Formula  Space group  Case  Method  Remark  Result
H loss from Si₂H₆* to give SiH₃SiH₂* and H* on the Si-terminated (112) facet of tetragonal-phase MoSi₂ already carrying 5.6 I adatoms per nm²  -  1.24 nm² surface supercell  rev-vdW-DF2  this method missed its lab check on clean surfaces' barriers; the surface itself rearranges; the barrier may be far too high, as the path may not begin at the reactant's lowest pose; the layer rearranges into a higher form than its reference, and a lower one may exist; the search may have missed a lower arrangement of the layer  intrinsic activation energy of the surface step, from the adsorbed reactant 0.74 eV
indium aluminum nitride InAl₇N₈  Cm  point defect Li_In, ordered compound, μ_i set to the pure elements  r2SCAN with HSE06 band edges  an unsure finite-size correction; not checked against measurements  defect formation energy at mid-gap 1.14 eV; defect charge state q (E_F at midgap) -2 e